Calculated properties

* t-HfO$_{2}$ (101) slab in vacuum (P42/nmc, 8 cation layers), Miller indices refer to a 3.6 × 3.6 × 5.2 Å cell, 4 O per 45 Å² cell on each surface replaced by 2 F each: one-shot HSE06 on r2SCAN+rVV10 orbitals and geometries (remark: this method missed its lab check; it may have no barrier to the lower form; only metastable; the k-mesh can miss a band edge) ionisation energy (from the bulk band edge, face with the higher vacuum level) 10.71 eV, ionisation energy (from the bulk band edge, face with the lower vacuum level) 10.66 eV
* m-Hf$_{0.5}$Zr$_{0.5}$O$_{2}$ (-111) slab in vacuum (P21/c, 6 cation layers), Hf and Zr in alternate planes, with 2 H2O taken up on each face, doped with 1 Sr for Hf and 1 O vacancy per 44 Å² cell, dopants in the outermost cation layer at the face with the higher vacuum level before doping: r2SCAN+rVV10 (remark: not checked against measurements; sensitive to the arrangement of H; the k-mesh can miss a band edge) ionisation energy (face with the higher vacuum level before doping) 5.79 eV, ionisation energy (face with the lower vacuum level before doping) 6.51 eV, electron affinity (face with the higher vacuum level before doping) 1.49 eV, electron affinity (face with the lower vacuum level before doping) 2.21 eV, calculated band gap (counting any surface states) 4.30 eV
* slab model of the orthorhombic Pbcn ZrO$_{2}$ (100) surface (free-standing, 6 cation layers), HF adsorbed on both surfaces at 1 per 29 Å² each, indexed to lattice parameters 5.0, 5.6 and 5.2 Å: HSE06 on r2SCAN+rVV10 geometries (remark: this method missed its lab check; the Pbcn crystal isn't quite a minimum; sensitive to the arrangement of H; the k-mesh can miss a band edge) ionisation energy (from the bulk band edge, mean of both faces) 9.29 eV
* m-ZrO$_{2}$ (-111) slab in vacuum (P21/c, 6 cation layers), 2 × 1 lateral supercell, no passivation, Y_Zr ×2 and V_O ×1 per 89 Å² cell, dopants in the outermost cation plane: one-shot HSE06 on r2SCAN+rVV10 orbitals and geometries (remark: not checked against measurements; the k-mesh can miss a band edge) ionisation energy (face near the dopants) 7.12 eV, ionisation energy (far face) 7.60 eV, electron affinity (face near the dopants) 2.04 eV, electron affinity (far face) 2.52 eV, calculated band gap (counting any surface states) 5.08 eV
* m-HfO$_{2}$ (-111) slab in vacuum (P21/c, 6 cation layers), 2 H$_{2}$O per face per 44 Å² cell, 2 La_Hf and 1 O vacancy, dopants in the central layers: r2SCAN+rVV10 (remark: not checked against measurements; sensitive to the arrangement of H; the k-mesh can miss a band edge) ionisation energy (face with the higher vacuum level) 6.65 eV, ionisation energy (face with the lower vacuum level) 6.33 eV, electron affinity (face with the higher vacuum level) 2.82 eV, electron affinity (face with the lower vacuum level) 2.50 eV, calculated band gap (counting any surface states) 3.83 eV
* a free-standing (101) film of 6 cation layers cut from tetragonal (P42/nmc) HfO2, indexed on a 3.6 × 3.6 × 5.2 Å cell, with 2 H2O taken up on each face, doped with 1 Ti for Hf per 45 Å² cell, dopants in the middle layers: r2SCAN+rVV10 (remark: not checked against measurements; sensitive to the arrangement of H; the k-mesh can miss a band edge) ionisation energy (face with the higher vacuum level before doping) 6.66 eV, ionisation energy (face with the lower vacuum level before doping) 6.93 eV, electron affinity (face with the higher vacuum level before doping) 3.59 eV, electron affinity (face with the lower vacuum level before doping) 3.85 eV, calculated band gap (counting any surface states) 3.08 eV
* 6-cation-layer (100) free-standing slab of AlN in the body-centred tetragonal (P42/mnm) phase, 2×1 slab with HF adsorbed on both sides, 2 per 33 Å² on each, indexed to a 5.3 × 5.3 × 3.1 Å cell: r2SCAN+rVV10 (remark: not checked against measurements; sensitive to the arrangement of H; the k-mesh can miss a band edge) ionisation energy (mean of both faces) 8.68 eV, electron affinity (mean of both faces) 3.92 eV, calculated band gap (counting any surface states) 4.76 eV
* β-Ga$_{2}$O$_{3}$(100) slab in vacuum (6 cation layers, bulk space group C2/m), indexed on a 12.2 × 3.0 × 5.8 Å cell, 2×1 cell, bare, doped with 1 Mg for Ga and 1 interstitial H per 35 Å² cell, dopants in the second cation layer: r2SCAN+rVV10 (remark: not checked against measurements; the k-mesh can miss a band edge) ionisation energy (face near the dopants) 7.20 eV, ionisation energy (far face) 7.09 eV, electron affinity (face near the dopants) 4.50 eV, electron affinity (far face) 4.40 eV, calculated band gap (counting any surface states) 2.70 eV